DFT results

C12H16FeN2O8 (C2/m) was studied in r2SCAN+rVV10, where its total magnetic moment per atom equals 0.00 μB/atom.
PaCrO5 (C2) was studied in r2SCAN, where its total magnetic moment per atom equals 0.00 μB/atom.
RuPtSrO6 (P312) was studied in r2SCAN, where its total magnetic moment per atom equals 0.22 μB/atom.
Within r2SCAN+U, CoCd2O4 (P21/c) is found to have a total magnetic moment per atom of 0.00 μB/atom.
SnNaK2F8 (P2/m) was studied in r2SCAN, where its total magnetic moment per atom equals 0.08 μB/atom.
Within r2SCAN, Al3V12Sb (Pmmm) is found to have a total magnetic moment per atom of 0.03 μB/atom.
Ni2HTeO6 (P1) was studied in r2SCAN+U, where its total magnetic moment per atom equals 0.00 μB/atom.
Pt3PdCo (C2/m) was studied in r2SCAN, where its total magnetic moment per atom equals 0.00 μB/atom.